{"formula": "the reaction CoF* → Co* + F* on Co/Si-terminated CoSi2(110)", "xc": "rev-vdW-DF2", "Co–F distance in the transition state, breaking bond [Å]": 1.88, "modulus of the imaginary harmonic frequency of the transition structure on a rigid slab [1/cm]": 144, "net Bader charge of the adsorbate at the transition state [e]": -0.62, "ZPE difference between transition state and initial state [eV]": 0.00}